Compound	Space group	Method	Result
CuZn2GaTe4	I-42m	r²SCAN+rVV10	volume 27.5 Å³ per atom
Ca2HfO4(130)	Pbam	DFT-r2SCAN	surface energy 1.31 J/m²